Relaxed structures from a DFT study of interstitial H near the interface of SiO2 on relaxed Si0.25Ge0.75(001)

They can include metastable forms and reference structures, such as a clean host or a free molecule. Learned potentials proposed many of the starting structures, and made any amorphous part.

A periodic cell (Ge70H5O72Si66, charge -1), relaxed in r2SCAN:
213
Lattice="11.2212 0 0 0 11.2212 0 0.0683 0.5976 30.4881" pbc="T T T"
H 2.697 8.464 -0.002
O 10.605 5.58 0.147
Ge 6.861 1.333 0.153
O 11.15 0.307 0.387
Ge 1.695 7.437 0.524
O 5.385 9.304 0.476
O 3.595 11.127 0.464
Si 0.982 1.478 0.837
Si 4.83 4.789 0.76
Si 6.691 6.387 0.755
Si 9.657 4.503 0.917
Si 10.062 10.391 0.872
Si 5.902 8.392 1.73
Si 2.793 0.387 1.831
Ge 5.745 2.853 1.868
Ge 2.933 5.812 1.893
Ge 8.271 0.255 1.961
Ge 0.102 8.656 1.988
Ge 11.059 3.03 2.134
Ge 8.318 5.743 2.351
Ge 4.208 1.631 3.327
Ge 1.47 4.406 3.347
Ge 4.319 7.272 3.301
Ge 7.081 9.852 3.318
Ge 1.597 10.038 3.33
Ge 9.87 7.27 3.441
Ge 9.689 1.57 3.505
Ge 6.995 4.164 3.576
Ge 5.598 11.311 4.684
Ge 0.039 0.144 4.75
Si 2.844 3.003 4.767
Ge 5.585 5.74 4.796
Ge 0.04 5.782 4.793
Si 2.928 8.628 4.758
Si 8.482 8.621 4.832
Si 8.445 2.94 4.984
Ge 1.443 1.599 6.141
Ge 1.485 7.225 6.134
Ge 7.074 7.169 6.15
Ge 7.006 1.488 6.193
Si 4.186 4.366 6.184
Si 9.864 4.375 6.211
Si 4.247 9.981 6.164
Si 9.867 9.982 6.18
Ge 5.644 8.595 7.547
Ge 2.855 0.16 7.552
Ge 0.035 2.983 7.581
Ge 5.601 2.96 7.561
Ge 2.832 5.774 7.575
Ge 8.468 5.763 7.587
Ge 0.038 8.596 7.57
Ge 8.471 11.348 7.589
Ge 4.213 1.58 9.02
Ge 9.848 1.576 9.007
Ge 7.06 4.332 8.996
Ge 1.446 4.361 9.016
Ge 4.234 7.199 8.987
Ge 9.841 7.196 9.014
Ge 1.465 9.974 9.01
Ge 7.063 9.952 9.009
Si 2.853 2.997 10.411
Si 8.477 2.969 10.399
Ge 11.223 5.74 10.416
Ge 5.619 5.752 10.387
Si 2.867 8.587 10.405
Si 8.444 8.588 10.406
Ge 0.033 11.374 10.426
Ge 5.646 11.377 10.415
Ge 1.472 1.611 11.809
Ge 7.091 1.598 11.805
Si 9.828 4.329 11.793
Si 4.221 4.368 11.781
Ge 1.459 7.157 11.77
Ge 7.038 7.18 11.781
Si 4.248 9.963 11.771
Si 9.816 9.961 11.755
Ge 11.19 8.544 13.103
Ge 0.029 3.007 13.231
Ge 5.664 3.054 13.176
Ge 2.834 5.716 13.218
Ge 8.431 5.724 13.16
Ge 5.598 8.572 13.202
Ge 2.915 11.387 13.166
Ge 8.492 11.365 13.199
Ge 1.4 9.959 14.435
Ge 4.348 1.608 14.596
Ge 9.843 7.09 14.569
Ge 4.148 7.188 14.649
Ge 7.095 9.919 14.596
Ge 9.851 1.6 14.65
Ge 1.456 4.341 14.743
Ge 7.006 4.46 14.699
Si 2.673 8.595 15.934
Si 8.437 3.019 16.003
Si 8.519 8.527 15.951
Ge 0.094 11.348 15.973
Ge 5.767 11.366 16.016
Si 2.892 2.873 16.066
Ge 11.251 5.819 16.152
Ge 5.573 5.923 16.159
Si 2.051 0.86 17.148
Si 10.322 9.511 17.129
Ge 3.78 10.369 17.05
Si 0.846 7.835 17.275
Si 7.228 1.55 17.358
Si 4.276 4.301 17.402
Si 7.069 7.39 17.447
Ge 9.91 4.21 17.506
H 10.929 3.168 17.993
O 8.433 0.903 18.308
O 7.746 6.277 18.416
O 3.312 5.082 18.53
O 6.504 8.553 18.482
H 3.98 10.014 18.52
Si 5.565 2.673 18.558
O 9.906 9.938 18.673
O 1.877 0.806 18.812
O 1.042 7.71 18.927
O 4.382 1.615 19
Si 8.895 5.507 19.249
Si 9.026 11.084 19.399
Si 2.946 1.59 19.745
O 0.906 5.226 19.685
Si 2.396 4.629 19.789
O 9.958 6.619 19.79
O 2.291 3.046 19.88
O 6.248 3.182 19.939
Si 0.339 6.714 19.994
Si 6.671 9.159 19.977
O 7.726 10.378 20.069
O 9.989 0.62 20.483
O 8.172 4.84 20.548
O 5.229 9.694 20.522
Si 6.724 4.274 21.011
O 7.163 8.001 21.019
O 5.594 5.432 21.053
O 3.213 0.999 21.208
O 2.997 5.127 21.193
O 3.981 7.514 21.294
O 0.676 7.172 21.501
Si 4.239 5.98 21.732
Si 4.439 8.992 21.762
Si 10.582 11.475 21.96
O 3.15 9.833 22.229
O 10.062 9.966 22.189
O 0.972 11.451 22.194
O 6.851 3.509 22.413
Si 2.58 11.349 22.403
Si 6.956 7.979 22.631
O 5.559 8.775 22.942
O 9.947 1.265 23.041
Si 0.524 6.918 23.088
O 6.914 6.464 23.177
O 4.247 5.827 23.34
O 11.029 5.505 23.399
O 8.172 8.662 23.394
Si 9.683 9.156 23.523
O 10.788 8.025 23.75
O 3.111 0.655 23.835
O 1.958 6.996 23.809
Si 6.588 3.053 23.936
O 5.21 2.234 24.085
O 7.745 2.004 24.343
Si 9.357 1.969 24.371
O 9.867 3.478 24.387
Si 3.229 6.304 24.514
Si 10.156 5.018 24.674
Si 7.19 5.927 24.69
O 6.599 4.418 24.828
O 9.667 10.094 24.799
Si 4.101 1.385 24.903
O 8.792 5.865 24.862
O 2.809 5.012 25.368
O 3.945 7.396 25.456
O 9.836 1.233 25.729
O 3.204 2.446 25.715
O 6.533 6.998 25.723
O 11.005 5.179 26.029
Si 10.239 10.918 26.03
O 4.78 11.583 25.967
O 0.63 10.779 26.126
Si 3.236 3.882 26.436
Si 5.199 7.605 26.464
H 7.225 1.68 26.934
O 5.238 9.17 26.878
O 4.675 4.205 27.085
Si 4.531 10.596 27.256
O 9.599 10.302 27.38
O 2.916 10.44 27.368
Si 1.44 11.036 27.517
H 7.217 1.937 27.632
O 2.204 3.854 27.65
Si 10.753 5.103 27.621
O 1.333 1.393 27.809
O 5.007 6.722 27.803
O 9.25 5.619 27.953
O 10.954 3.574 28.158
Si 5.257 5.174 28.241
O 6.827 4.798 28.327
O 0.609 6.105 28.31
Si 1.185 2.875 28.411
Si 10.319 9.762 28.73
O 0.655 10.245 28.69
O 5.04 11.161 28.686
O 10.371 8.162 28.89
Si 8.092 5.458 29.076
Si 0.21 7.096 29.54
O 4.543 4.977 29.673
O 7.547 6.851 29.754
O 1.562 2.838 29.97
O 9.508 10.386 29.966
O 8.71 4.506 30.247
Si 5.173 11.4 30.341

A periodic cell (Ge70H5O72Si66, net moment 1 μB), relaxed in r2SCAN:
213
Lattice="11.2212 0 0 0 11.2212 0 0.0683 0.5976 30.4881" pbc="T T T"
O 10.556 5.561 0.102
O 11.156 0.322 0.355
O 5.409 9.316 0.446
O 3.595 11.136 0.437
Ge 6.702 1.233 0.507
Ge 1.666 7.424 0.483
Si 4.794 4.831 0.722
Si 6.688 6.382 0.726
Si 0.988 1.492 0.816
Si 10.094 10.384 0.827
Si 9.635 4.482 0.897
Si 5.901 8.384 1.708
Si 2.781 0.382 1.817
Ge 5.676 2.959 1.95
Ge 2.91 5.829 1.876
Ge 8.358 0.216 2.027
Ge 0.105 8.653 1.962
Ge 11.068 3.041 2.113
Ge 8.316 5.75 2.326
Ge 4.182 1.604 3.337
Ge 1.468 4.416 3.338
Ge 4.312 7.279 3.281
Ge 7.058 9.834 3.317
Ge 1.594 10.032 3.314
Ge 9.87 7.275 3.42
Ge 9.727 1.605 3.525
Ge 7.019 4.206 3.606
Ge 5.602 0.092 4.692
Si 2.927 8.632 4.746
Ge 0.052 0.142 4.75
Si 2.836 3.014 4.763
Ge 0.039 5.792 4.781
Ge 5.575 5.762 4.799
Si 8.489 8.62 4.823
Si 8.449 2.948 4.995
Ge 1.446 1.603 6.141
Ge 1.485 7.231 6.125
Ge 7.072 7.181 6.149
Ge 7.009 1.494 6.195
Si 4.184 4.371 6.177
Si 9.871 4.389 6.209
Si 4.242 9.981 6.16
Si 9.868 9.986 6.172
Ge 2.858 0.165 7.55
Ge 5.643 8.603 7.546
Ge 0.038 2.99 7.577
Ge 5.599 2.967 7.556
Ge 2.829 5.779 7.568
Ge 8.469 5.774 7.582
Ge 0.04 8.601 7.562
Ge 8.474 11.349 7.584
Ge 4.215 1.585 9.016
Ge 9.85 1.58 8.998
Ge 7.06 4.34 8.988
Ge 1.448 4.367 9.011
Ge 4.233 7.202 8.98
Ge 9.843 7.203 9.009
Ge 1.464 9.979 9.003
Ge 7.063 9.959 9.005
Si 2.854 3.001 10.404
Si 8.478 2.975 10.386
Ge 11.224 5.745 10.409
Ge 5.62 5.757 10.38
Si 2.866 8.591 10.395
Si 8.445 8.593 10.398
Ge 0.034 11.38 10.419
Ge 5.648 11.383 10.409
Si 9.817 9.966 11.746
Ge 1.473 1.615 11.801
Ge 7.092 1.605 11.795
Si 9.829 4.332 11.783
Si 4.222 4.372 11.773
Ge 1.461 7.161 11.761
Ge 7.04 7.185 11.772
Si 4.247 9.967 11.761
Ge 8.431 5.727 13.148
Ge 11.19 8.547 13.093
Ge 0.03 3.011 13.221
Ge 5.665 3.059 13.166
Ge 2.835 5.72 13.208
Ge 5.597 8.576 13.192
Ge 2.915 11.391 13.156
Ge 8.494 11.37 13.188
Ge 1.4 9.962 14.423
Ge 4.349 1.611 14.584
Ge 9.852 1.604 14.64
Ge 9.844 7.091 14.556
Ge 4.15 7.19 14.639
Ge 7.095 9.923 14.582
Ge 1.457 4.345 14.732
Ge 7.008 4.465 14.688
Si 8.518 8.529 15.934
Si 2.674 8.599 15.921
Si 8.438 3.025 15.99
Ge 0.093 11.35 15.959
Ge 5.767 11.37 16.001
Si 2.893 2.876 16.052
Ge 11.251 5.82 16.139
Ge 5.574 5.924 16.148
Ge 3.781 10.372 17.035
Si 2.051 0.862 17.131
Si 10.321 9.511 17.112
Si 7.228 1.554 17.341
Si 0.847 7.837 17.261
Si 4.278 4.301 17.391
Si 7.07 7.392 17.435
Ge 9.913 4.211 17.494
H 10.934 3.167 17.973
O 8.437 0.901 18.28
O 7.75 6.278 18.399
Si 5.565 2.672 18.548
O 3.315 5.085 18.515
O 6.503 8.553 18.466
H 3.983 10.016 18.504
O 9.901 9.933 18.654
O 1.875 0.806 18.792
O 1.042 7.712 18.911
O 4.381 1.613 18.981
Si 8.896 5.509 19.236
Si 9.022 11.084 19.377
Si 2.944 1.59 19.726
O 0.908 5.228 19.666
Si 2.398 4.629 19.773
O 9.96 6.62 19.778
O 2.291 3.046 19.858
O 6.245 3.178 19.93
Si 0.341 6.714 19.979
Si 6.668 9.164 19.962
O 7.719 10.386 20.047
O 9.988 0.619 20.458
O 8.172 4.838 20.532
O 5.225 9.696 20.505
Si 6.725 4.274 20.997
O 5.597 5.434 21.041
O 7.164 8.01 21.006
O 3.207 0.997 21.189
O 2.999 5.121 21.179
O 3.978 7.513 21.272
O 0.684 7.168 21.486
Si 4.239 5.98 21.712
Si 4.433 8.991 21.742
Si 10.575 11.467 21.933
O 3.142 9.829 22.209
O 10.06 9.954 22.157
O 0.963 11.45 22.18
O 6.855 3.512 22.402
Si 2.571 11.345 22.379
Si 6.951 7.987 22.617
O 5.549 8.774 22.926
O 9.925 1.247 23.017
Si 0.527 6.916 23.071
O 6.916 6.471 23.163
O 4.248 5.835 23.324
O 11.046 5.497 23.39
O 8.161 8.677 23.388
Si 9.68 9.152 23.495
O 10.774 8.011 23.727
O 3.105 0.652 23.814
O 1.956 7.008 23.803
Si 6.584 3.055 23.922
O 5.197 2.248 24.072
O 7.728 1.994 24.337
Si 9.34 1.962 24.339
O 9.844 3.473 24.335
Si 3.228 6.306 24.494
Si 10.151 5.004 24.645
Si 7.196 5.928 24.67
O 6.603 4.42 24.818
O 8.798 5.866 24.845
O 9.692 10.095 24.77
Si 4.09 1.386 24.874
O 2.803 5.008 25.341
O 3.946 7.384 25.456
O 9.837 1.239 25.703
O 3.19 2.433 25.705
O 6.542 6.994 25.715
O 4.774 11.58 25.941
O 10.988 5.127 26.014
Si 10.249 10.927 25.996
O 0.641 10.793 26.115
Si 3.221 3.877 26.406
Si 5.207 7.595 26.449
O 5.24 9.162 26.875
O 4.658 4.195 27.069
Si 4.529 10.591 27.216
H 7.515 1.642 27.276
O 9.598 10.314 27.348
O 2.923 10.435 27.38
Si 1.443 11.032 27.509
H 7.189 2.236 27.583
O 2.188 3.857 27.624
Si 10.735 5.07 27.601
O 1.347 1.382 27.831
O 5.025 6.715 27.798
O 9.227 5.567 27.947
O 10.95 3.554 28.172
Si 5.238 5.161 28.222
O 6.797 4.742 28.348
O 0.577 6.098 28.278
Si 1.191 2.874 28.403
O 5.059 11.183 28.648
Si 10.307 9.761 28.694
O 0.65 10.226 28.672
O 10.336 8.162 28.869
Si 8.073 5.412 29.068
Si 0.17 7.083 29.504
O 4.514 4.969 29.656
O 7.544 6.817 29.735
O 9.503 10.403 29.934
O 1.586 2.856 29.962
O 8.668 4.451 30.254
Si 5.126 11.362 30.283
H 2.74 9.039 30.434

A periodic cell (Ge70H5O72Si66, charge +1), relaxed in r2SCAN:
213
Lattice="11.2212 0 0 0 11.2212 0 0.0683 0.5976 30.4881" pbc="T T T"
O 10.516 5.566 0.097
O 11.118 0.342 0.366
O 3.555 11.13 0.417
Ge 1.629 7.436 0.465
O 5.391 9.327 0.458
Si 4.748 4.884 0.696
Si 6.673 6.387 0.718
Ge 6.568 1.188 0.765
Si 0.965 1.506 0.813
Si 10.079 10.382 0.818
Si 9.61 4.48 0.898
Si 5.883 8.378 1.714
Si 2.749 0.373 1.809
Ge 2.875 5.857 1.873
Ge 5.651 3.077 1.993
Ge 0.09 8.662 1.966
Ge 8.37 0.218 2.078
Ge 11.059 3.058 2.115
Ge 8.303 5.766 2.325
Ge 4.188 1.561 3.324
Ge 1.465 4.423 3.337
Ge 4.297 7.28 3.287
Ge 7.029 9.811 3.34
Ge 1.583 10.031 3.32
Ge 9.869 7.276 3.422
Ge 9.742 1.628 3.55
Ge 7.035 4.244 3.65
Ge 5.605 11.307 4.72
Ge 0.057 0.148 4.763
Si 2.85 3.029 4.752
Ge 0.04 5.796 4.789
Ge 5.565 5.789 4.825
Si 2.921 8.636 4.755
Si 8.498 8.623 4.832
Si 8.451 2.954 5.019
Ge 1.462 1.607 6.14
Ge 1.48 7.237 6.134
Ge 7.007 1.503 6.214
Si 4.184 4.376 6.187
Si 9.874 4.401 6.223
Ge 7.07 7.2 6.167
Si 4.231 9.98 6.178
Si 9.868 9.995 6.183
Ge 2.858 0.173 7.565
Ge 0.049 3.001 7.581
Ge 5.596 2.975 7.571
Ge 2.823 5.787 7.577
Ge 8.469 5.787 7.595
Ge 0.037 8.61 7.573
Ge 5.64 8.614 7.566
Ge 8.474 11.352 7.598
Ge 4.214 1.593 9.031
Ge 9.856 1.585 9.002
Ge 1.449 4.374 9.024
Ge 7.058 4.351 8.998
Ge 4.232 7.205 8.99
Ge 9.842 7.215 9.022
Ge 1.461 9.987 9.013
Ge 7.061 9.969 9.021
Si 2.853 3.008 10.416
Si 8.482 2.984 10.389
Ge 5.619 5.766 10.394
Ge 11.222 5.755 10.419
Si 2.864 8.598 10.402
Si 8.442 8.602 10.411
Ge 0.034 11.388 10.43
Ge 5.647 11.393 10.423
Ge 1.47 1.624 11.813
Ge 7.093 1.615 11.802
Si 9.826 4.34 11.791
Si 4.221 4.38 11.784
Ge 1.46 7.17 11.771
Ge 7.038 7.194 11.784
Si 4.245 9.974 11.77
Si 9.814 9.975 11.756
Ge 11.187 8.555 13.102
Ge 11.248 3.021 13.231
Ge 5.666 3.069 13.174
Ge 2.833 5.729 13.218
Ge 8.428 5.734 13.157
Ge 5.594 8.584 13.201
Ge 2.913 11.398 13.165
Ge 8.493 11.381 13.197
Ge 1.396 9.97 14.43
Ge 4.347 1.619 14.589
Ge 9.848 1.615 14.65
Ge 9.841 7.098 14.565
Ge 4.147 7.198 14.648
Ge 7.091 9.933 14.589
Ge 1.454 4.355 14.742
Ge 7.005 4.475 14.698
Si 8.513 8.537 15.939
Si 2.67 8.608 15.927
Si 8.435 3.036 15.999
Ge 0.088 11.357 15.965
Ge 5.763 11.38 16.007
Si 2.892 2.885 16.057
Ge 11.246 5.828 16.149
Ge 5.57 5.931 16.156
Ge 3.778 10.382 17.039
Si 2.047 0.871 17.133
Si 10.314 9.52 17.118
Si 7.222 1.564 17.347
Si 0.843 7.848 17.267
Si 4.274 4.31 17.401
Si 7.065 7.4 17.442
Ge 9.91 4.219 17.506
H 10.932 3.173 17.976
O 8.433 0.908 18.276
O 7.747 6.285 18.4
O 3.308 5.096 18.517
O 6.495 8.561 18.468
H 3.983 10.026 18.507
Si 5.559 2.678 18.56
O 9.89 9.939 18.657
O 1.867 0.813 18.791
O 1.035 7.725 18.915
O 4.372 1.62 18.986
Si 8.89 5.52 19.246
Si 9.011 11.092 19.379
Si 2.933 1.599 19.728
O 0.901 5.24 19.667
Si 2.389 4.638 19.775
O 9.954 6.632 19.783
O 2.279 3.055 19.85
O 6.243 3.181 19.939
Si 0.335 6.726 19.984
Si 6.656 9.175 19.964
O 7.704 10.399 20.044
O 9.976 0.627 20.459
O 8.165 4.848 20.54
O 5.21 9.703 20.504
Si 6.72 4.279 21.006
O 5.589 5.436 21.049
O 7.154 8.024 21.011
O 3.187 1.007 21.192
O 2.991 5.124 21.183
O 3.968 7.517 21.272
O 0.679 7.181 21.49
Si 4.23 5.986 21.715
Si 4.417 8.998 21.74
Si 10.555 11.473 21.936
O 3.123 9.834 22.205
O 10.043 9.959 22.157
O 0.943 11.459 22.189
O 6.854 3.517 22.412
Si 2.552 11.348 22.377
Si 6.936 8.002 22.62
O 5.531 8.785 22.928
O 9.893 1.246 23.019
Si 0.516 6.928 23.074
O 6.902 6.484 23.166
O 4.235 5.846 23.328
O 11.042 5.505 23.392
O 8.142 8.692 23.4
Si 9.664 9.159 23.496
O 10.755 8.016 23.729
O 3.09 0.652 23.813
O 1.942 7.026 23.813
Si 6.571 3.066 23.93
O 5.181 2.261 24.079
Si 9.323 1.969 24.341
O 9.831 3.479 24.323
O 7.71 2.008 24.37
Si 3.213 6.315 24.494
Si 10.138 5.008 24.636
Si 7.185 5.938 24.668
O 6.583 4.434 24.824
O 8.787 5.87 24.845
O 9.687 10.102 24.774
Si 4.071 1.394 24.867
O 2.783 5.014 25.338
O 3.933 7.382 25.471
O 9.835 1.253 25.706
O 3.167 2.432 25.708
O 6.537 7.002 25.721
O 4.753 11.585 25.94
O 10.968 5.118 26.015
Si 10.24 10.939 25.994
O 0.632 10.794 26.13
Si 3.197 3.88 26.398
Si 5.2 7.595 26.451
O 5.227 9.164 26.888
O 4.635 4.195 27.067
Si 4.515 10.592 27.205
O 9.581 10.333 27.351
O 2.915 10.439 27.417
Si 1.429 11.032 27.523
O 2.167 3.862 27.621
Si 10.714 5.06 27.596
O 5.029 6.715 27.806
O 1.337 1.38 27.853
O 9.203 5.546 27.956
O 10.93 3.548 28.181
Si 5.218 5.157 28.215
O 0.549 6.095 28.279
Si 1.177 2.877 28.402
O 6.769 4.713 28.375
H 8.023 1.373 28.531
O 5.071 11.201 28.639
H 8.252 2.051 28.738
Si 10.286 9.766 28.687
O 0.629 10.227 28.687
O 10.304 8.165 28.863
Si 8.05 5.395 29.072
Si 0.131 7.083 29.494
O 4.482 4.971 29.652
O 7.533 6.806 29.737
O 9.479 10.401 29.937
O 1.57 2.866 29.966
O 8.633 4.431 30.27
Si 5.069 11.336 30.262
H 2.709 9.045 30.417

A periodic cell (Ge70H5O72Si66, charge +1), relaxed in r2SCAN:
213
Lattice="11.2212 0 0 0 11.2212 0 0.0683 0.5976 30.4881" pbc="T T T"
O 10.522 5.559 0.079
O 11.129 0.338 0.351
Ge 1.635 7.431 0.447
O 5.398 9.32 0.441
O 3.561 11.122 0.404
Ge 6.572 1.183 0.746
Si 4.753 4.878 0.68
Si 6.678 6.38 0.701
Si 0.975 1.503 0.799
Si 10.086 10.38 0.8
Si 9.617 4.475 0.882
Si 5.889 8.372 1.696
Si 2.756 0.368 1.796
Ge 2.88 5.852 1.856
Ge 0.095 8.657 1.946
Ge 5.657 3.07 1.977
Ge 8.377 0.216 2.06
Ge 11.066 3.054 2.099
Ge 8.309 5.761 2.308
Ge 4.194 1.556 3.309
Ge 1.472 4.419 3.322
Ge 4.303 7.275 3.27
Ge 7.036 9.806 3.322
Ge 1.587 10.025 3.303
Ge 9.875 7.272 3.405
Ge 9.748 1.624 3.533
Ge 7.041 4.24 3.632
Ge 0.063 0.143 4.746
Si 2.856 3.024 4.736
Si 2.926 8.631 4.737
Ge 5.612 11.303 4.703
Ge 0.046 5.792 4.772
Ge 5.57 5.784 4.808
Si 8.504 8.619 4.815
Si 8.456 2.95 5.002
Ge 1.468 1.602 6.124
Ge 1.486 7.232 6.118
Ge 7.075 7.196 6.149
Ge 7.013 1.498 6.198
Si 4.19 4.371 6.17
Si 9.88 4.397 6.206
Si 4.237 9.975 6.16
Si 9.873 9.991 6.166
Ge 2.864 0.169 7.548
Ge 5.645 8.609 7.549
Ge 0.055 2.997 7.565
Ge 5.602 2.971 7.555
Ge 2.829 5.782 7.561
Ge 8.475 5.783 7.579
Ge 0.043 8.606 7.556
Ge 8.48 11.348 7.581
Ge 4.22 1.588 9.014
Ge 9.862 1.581 8.985
Ge 7.064 4.346 8.982
Ge 1.455 4.369 9.007
Ge 4.238 7.2 8.974
Ge 9.848 7.21 9.005
Ge 1.467 9.983 8.996
Ge 7.067 9.964 9.004
Si 2.859 3.003 10.4
Si 8.489 2.979 10.372
Ge 11.228 5.75 10.403
Ge 5.625 5.761 10.377
Si 2.87 8.593 10.385
Si 8.448 8.597 10.394
Ge 0.04 11.383 10.413
Ge 5.653 11.388 10.406
Si 9.82 9.97 11.739
Ge 1.476 1.619 11.796
Ge 7.099 1.61 11.785
Si 9.832 4.335 11.774
Si 4.227 4.375 11.767
Ge 1.466 7.166 11.755
Ge 7.044 7.189 11.768
Si 4.251 9.969 11.753
Ge 8.435 5.73 13.14
Ge 11.193 8.55 13.085
Ge 2.919 11.393 13.148
Ge 0.033 3.016 13.215
Ge 5.672 3.064 13.158
Ge 2.839 5.724 13.201
Ge 5.6 8.579 13.185
Ge 8.499 11.376 13.181
Ge 1.403 9.965 14.414
Ge 9.847 7.092 14.548
Ge 4.353 1.614 14.573
Ge 9.854 1.61 14.633
Ge 4.153 7.193 14.632
Ge 7.097 9.929 14.572
Ge 1.46 4.35 14.725
Ge 7.012 4.47 14.681
Si 8.519 8.532 15.922
Si 2.676 8.602 15.911
Ge 0.094 11.352 15.948
Si 2.898 2.88 16.04
Si 8.442 3.031 15.982
Ge 5.769 11.375 15.99
Ge 11.252 5.823 16.133
Ge 5.577 5.926 16.14
Ge 3.784 10.376 17.022
Si 2.053 0.865 17.116
Si 10.32 9.514 17.101
Si 7.228 1.559 17.331
Si 0.849 7.842 17.251
Si 4.28 4.304 17.384
Si 7.072 7.395 17.425
Ge 9.917 4.214 17.489
H 10.939 3.168 17.959
O 8.44 0.902 18.258
O 7.754 6.28 18.384
Si 5.565 2.672 18.543
O 3.315 5.091 18.5
O 6.501 8.556 18.452
H 3.989 10.021 18.49
O 9.895 9.933 18.639
O 1.873 0.808 18.774
O 1.041 7.719 18.899
O 4.378 1.614 18.968
Si 8.897 5.514 19.23
Si 9.018 11.086 19.361
Si 2.94 1.594 19.711
O 0.908 5.235 19.65
O 2.286 3.05 19.833
Si 2.396 4.633 19.759
O 9.96 6.625 19.768
O 6.247 3.175 19.924
Si 6.662 9.17 19.948
Si 0.342 6.72 19.968
O 7.71 10.395 20.027
O 9.983 0.621 20.441
O 8.171 4.841 20.522
O 5.216 9.698 20.487
Si 6.725 4.274 20.99
O 5.596 5.433 21.032
O 7.161 8.02 20.995
O 3.194 1.001 21.175
O 2.999 5.118 21.166
O 3.974 7.512 21.256
O 0.687 7.174 21.474
Si 4.237 5.981 21.698
Si 4.423 8.993 21.724
Si 10.562 11.467 21.918
O 10.051 9.952 22.138
O 3.129 9.829 22.189
O 0.95 11.454 22.172
O 6.859 3.513 22.396
Si 2.558 11.344 22.36
Si 6.943 7.998 22.604
O 5.538 8.779 22.912
O 9.898 1.239 23
O 6.91 6.479 23.149
Si 0.524 6.922 23.058
O 4.242 5.841 23.312
O 11.052 5.499 23.378
O 8.149 8.689 23.383
Si 9.671 9.154 23.478
O 10.761 8.01 23.712
O 3.097 0.648 23.796
O 1.951 7.022 23.798
Si 6.577 3.062 23.914
O 5.186 2.26 24.065
Si 9.327 1.964 24.321
O 9.831 3.475 24.299
O 7.714 2 24.351
Si 3.221 6.31 24.479
Si 10.145 5.001 24.619
Si 7.194 5.934 24.651
O 6.594 4.429 24.808
O 8.796 5.868 24.829
O 9.697 10.099 24.754
Si 4.077 1.389 24.852
O 2.791 5.008 25.322
O 3.942 7.376 25.455
O 9.842 1.251 25.687
O 3.171 2.425 25.693
O 6.546 6.998 25.705
O 4.76 11.581 25.924
O 10.972 5.103 26
Si 10.248 10.937 25.974
O 0.639 10.795 26.112
Si 3.203 3.874 26.382
Si 5.209 7.589 26.435
O 5.234 9.158 26.873
O 4.642 4.187 27.051
Si 4.521 10.586 27.188
O 9.589 10.33 27.331
O 2.921 10.433 27.396
Si 1.436 11.028 27.505
O 2.175 3.858 27.607
Si 10.719 5.052 27.581
O 1.347 1.375 27.84
O 5.04 6.707 27.789
O 9.207 5.536 27.94
O 10.94 3.544 28.172
Si 5.225 5.149 28.199
O 0.55 6.095 28.258
H 7.781 2.008 28.435
Si 1.187 2.873 28.39
O 6.775 4.698 28.361
H 8.078 1.331 28.531
O 5.071 11.194 28.625
Si 10.292 9.764 28.669
O 0.636 10.22 28.667
O 10.304 8.165 28.854
Si 8.056 5.383 29.057
Si 0.134 7.079 29.476
O 4.488 4.965 29.636
O 7.535 6.796 29.719
O 9.484 10.412 29.913
O 1.583 2.863 29.953
Si 5.073 11.33 30.247
O 8.638 4.423 30.258
H 2.715 9.04 30.399
